Simulation summary

Within SevenNet-0 (machine-learned potential), Se on the P site (SeP) in Mg2Si2PAs3 (C2) (1 in 4) is found to have a substitution energy of -0.6 eV.
As on the S site (AsS) in ordered MgS0.25Te0.75 (Pmm2) (1 in 4) was studied in DFT-r2SCAN, where its substitution energy equals 3.0 eV.
Cd on the Mg site (CdMg) (site 2 of 3) in Mg7Sb (P-6m2) (1 in 42) was studied in optB88-vdW (remark: doubtful: it includes the strain energy of another functional's geometry), where its substitution energy equals -0.3 eV.
Mg substituting for Hf (13-fold site) in Hf3Te2 (I4/mmm) (1 in 15) was studied in mBEEF (remark: doubtful: it includes the strain energy of another functional's geometry), where its substitution energy equals 0.8 eV.
Within DFT-PBEsol, Sb on the Te site (SbTe) in YAsTe (Pnma) (1 in 8) (remark: doubtful) is found to have a substitution energy of 1.3 eV.
Within DFT-PBEsol, Sb substituting for As in Zr5Pb3As (P63/mcm) (1 in 4) is found to have a substitution energy of 1.4 eV.
Within r²SCAN+rVV10, Mn on the Sn site (MnSn) in SnSb2Te4 (R-3m) (1 in 4) is found to have a substitution energy of -0.4 eV.
Within r²SCAN-L, As on the Si site (AsSi) (4-fold site) in Ca2Ir4ZnSi3 (P-4m2) (1 in 9) (remark: doubtful: it includes the strain energy of another functional's geometry) is found to have a substitution energy of 0.4 eV.
Si on the N site (SiN) in InGaNSb (Pmn21) (1 in 8) was studied in DFT (LDA) (remark: doubtful: it includes the strain energy of another functional's geometry), where its substitution energy equals 0.5 eV.
Within DFT (LDA), W on the Ta site (WTa) in TaIrSi (Pnma) (1 in 8) (remark: doubtful: it includes the strain energy of another functional's geometry) is found to have a substitution energy of 1.4 eV.
Within DFT (LDA), Al on the Si site (AlSi) in SrSi2 (P4332) (1 in 16) (remark: doubtful: it includes the strain energy of another functional's geometry) is found to have a substitution energy of 0.2 eV.
Cr on the Mn site (CrMn) in CsCl-type MnPd (1 in 16) was studied in DFT-PBEsol, where its substitution energy equals 0.6 eV.